| crystal | system | theory | remark | polarisation response to a 1 MV/cm field normal to the film, in the more polarisable sense [μC cm⁻²] | volumetric energy storage density (ESD) at 1 MV/cm across the film thickness in the softer bias polarity [J/cm³] |
|---|---|---|---|---|---|
| perovskite polymorph of PbTiO3 | (110) film at +2% biaxial strain, space group P1, pseudocubic axes a ≤ b, single domain at 0 K and fixed strain | DFT-LDA | the same calculation in r2SCAN+rVV10 missed its lab check; the cell is polar, so this may be a frozen ferroelectric's response; one mode may be slightly unstable; r2SCAN+rVV10 missed a lab check of how strain shifts anatase's soft mode | 13.11 | 6.57 |